Q: What does r2SCAN on a learned potential's paths give for Ag vacancy hopping in silver(I) arsenate [P$\bar{4}$3n] (ion charge: 1, path: the easiest that leads in all three directions)?
A: The migration barrier E$_m$ for 3D percolation is 0.28 eV.

Q: What does r2SCAN+rVV10 with HSE06 band edges give for S on W's site in WS2 [P-6m2] (site 2h at 1/3 2/3 0.32) (remark: further charges may be stable)?
A: The ZPL (h⁺ capture at q = -1) is 0.92 eV, the d$_{FC}$ (hole capture, initial charge state -1) is 0.04 eV, the E$_{em}$ (radiative h⁺ capture, initial charge -1) is 0.89 eV and the 300 K emission peak width (FWHM) for capture of a VBM hole by the -1 charge state is 0.10 eV.